DFT results

compound	symmetry	case	method	superconducting transition temperature from anisotropic Eliashberg theory in r2SCAN, including any correction for spin-orbit coupling [K]
Cu2SrSi2	No. 139	-	anisotropic Eliashberg theory in r2SCAN	0.0
Mg2AgB2	R-3m	spin-orbit: if heavy	anisotropic Eliashberg theory in r2SCAN	28.6
Mo3GeB4	No. 187	spin-orbit: if heavy	anisotropic Eliashberg theory in r2SCAN	7.3
Ca3MgO	Pm-3m	-	anisotropic Eliashberg theory in r2SCAN	0.0